Simulation summary

Within r2SCAN shifted to the HSE06 gap, NpSr$_2$CsO$_5$ [Immm] is found to have a refractive index n along [100] at λ = 589 nm of 1.86, a n (E ∥ b, λ = 589 nm) of 1.88 and a refractive index at 589 nm for light polarized along c of 1.95.
Within r2SCAN, Ga$_{11}$Cs$_8$ [R$\bar{3}$c] is found to have a μ$_{0M}$ of 0.016 T.
Within r2SCAN, Ag$_3$GeF$_7$ [Cm] is found to have a C11 of 46.1 GPa, a C12 of 38.6 GPa, a C13 of 42.1 GPa, a C22 of 67.9 GPa, a C23 of 52.7 GPa and a C33 of 69.3 GPa.
Within r2SCAN+rVV10, NpCaNa$_2$Cl$_8$ [P2/m] is found to have an energy above the convex hull of 37 meV per atom, an E$_{coh}$ per atom of 3.97 eV atom⁻¹, a theoretical density of 3.07 g/cm3 and a formation energy with SOC of -2.306 eV atom⁻¹.